First-principles data

[r²SCAN] orthorhombic KCaAlF6 (Imma, no. 74): shortest Al–F bond length = 1.78 Å, shortest Ca–F bond length = 2.20 Å, shortest K–F bond length = 2.75 Å
[r²SCAN] Ac2O2(SO4) (C2/c): shortest S–O bond length = 1.48 Å, shortest Ac–O bond length = 2.48 Å
[r²SCAN] Ca3Ni2 (Cmmm): Ni–Ni nearest-neighbor distance = 2.29 Å, shortest Ca–Ni bond length = 2.89 Å
[r2SCAN+rVV10] monoclinic Tl2NdBiS4 (P2/m, no. 10): shortest Bi–S bond length = 2.83 Å, shortest Nd–S bond length = 2.84 Å, shortest Tl–S bond length = 3.20 Å
[r²SCAN] orthorhombic HfTi2P (Cmcm, no. 63): shortest Ti–P bond length = 2.52 Å, shortest Hf–P bond length = 2.71 Å
[r2SCAN+rVV10] C14H16CuF6N8O6S2 (P-1): shortest N–H bond length = 1.02 Å, shortest C–H bond length = 1.08 Å, shortest C–F bond length = 1.34 Å, shortest C–N bond length = 1.34 Å, shortest O–S bond length = 1.45 Å, shortest Cu–N bond length = 2.00 Å
[r²SCAN] tetragonal MgPd6Cu (P4/mmm, no. 123): shortest Pd–Cu bond length = 2.71 Å, Pd–Pd nearest-neighbor distance = 2.71 Å, shortest Mg–Pd bond length = 2.75 Å
[r²SCAN] rhombohedral Li3Pu3TaS8 (R-3m, no. 166): shortest Ta–S bond length = 2.50 Å, shortest Li–S bond length = 2.70 Å, shortest Pu–S bond length = 2.77 Å
[r²SCAN] tetragonal ZrIn (I41/amd, no. 141): shortest Zr–In bond length = 3.01 Å
[r²SCAN] monoclinic Sr2Ir3Zn9 (C2/c, no. 15): Zn–Zn nearest-neighbor distance = 2.53 Å, shortest Ir–Zn bond length = 2.58 Å, shortest Sr–Zn bond length = 2.99 Å
[r²SCAN] trigonal Fr3K(SeO3)2 (P-3m1, no. 164): shortest Se–O bond length = 1.70 Å, shortest K–O bond length = 2.78 Å, shortest Fr–O bond length = 3.21 Å
[r²SCAN] monoclinic Sc2Hf2O7 (C2/m, no. 12): shortest Hf–O bond length = 1.90 Å, shortest Sc–O bond length = 2.04 Å
[r²SCAN] monoclinic Sr2Os3B5 (C2, no. 5): B–B nearest-neighbor distance = 1.66 Å, shortest Os–B bond length = 1.98 Å, shortest Sr–B bond length = 2.76 Å
[r²SCAN] orthorhombic Sc2Mo4Al3C3 (Cmcm, no. 63): shortest Mo–C bond length = 2.06 Å, shortest Sc–C bond length = 2.34 Å, Al–Al nearest-neighbor distance = 2.69 Å
[r²SCAN] orthorhombic BaSrAgIn (Amm2, no. 38): shortest Ag–In bond length = 2.93 Å, shortest Sr–Ag bond length = 3.34 Å, shortest Ba–In bond length = 3.56 Å
[r²SCAN] monoclinic Cu2MgV2O8 (C2/m, no. 12): shortest V–O bond length = 1.66 Å, shortest Cu–O bond length = 1.95 Å, shortest Mg–O bond length = 2.07 Å
[r2SCAN+rVV10] K3AuBi2 (C2/c): shortest Au–Bi bond length = 2.74 Å, shortest K–Au bond length = 3.29 Å
[r2SCAN+rVV10] orthorhombic RbBaTaS4 (Pnma, no. 62): shortest Ta–S bond length = 2.25 Å, shortest Ba–S bond length = 3.22 Å, shortest Rb–S bond length = 3.29 Å
[r2SCAN+rVV10] tetragonal Ba2CaPd4Sb3 (P-4m2, no. 115): shortest Pd–Sb bond length = 2.67 Å, shortest Ca–Pd bond length = 2.82 Å, shortest Ba–Pd bond length = 3.50 Å
[r2SCAN+rVV10] monoclinic Na3CeY2Se6 (C2/m, no. 12): shortest Y–Se bond length = 2.87 Å, shortest Ce–Se bond length = 2.96 Å, shortest Na–Se bond length = 2.96 Å
[r²SCAN] hexagonal ScPdP (P-62m, no. 189): shortest Pd–P bond length = 2.46 Å, shortest Sc–P bond length = 2.67 Å
[r2SCAN+U] rhombohedral CoTcF6 (R-3, no. 148): shortest Tc–F bond length = 1.94 Å, shortest Co–F bond length = 2.03 Å
[r²SCAN] tetragonal ScRu2Si (P4/mmm, no. 123): shortest Ru–Si bond length = 2.63 Å, shortest Sc–Ru bond length = 2.63 Å
[r2SCAN+U] monoclinic NaCuPO4 (P21/c, no. 14): shortest P–O bond length = 1.53 Å, shortest Cu–O bond length = 1.92 Å, shortest Na–O bond length = 2.32 Å